Calculated properties

Formula & Space group & System & Functional & Remark & Result \\
\hline
Fe$_2$InNb & Fm$\bar{3}$m & (1 1 0) slab, 4.3 Å thick film & r²SCAN+SOC & doubtful: the reference from which the result counts may be unsound & surface energy 1.5 J/m2 \\
ordered Mg$_{0.2}$Zn$_{0.8}$Zr & P4/mmm & (1 0 1) slab, 13.0 Å thick film & r2SCAN & - & mean distance to the nearest neighbour 2.855 Å; distance between the film's outermost nuclei 12.23 Å; shortest distance between two atoms 2.768 Å \\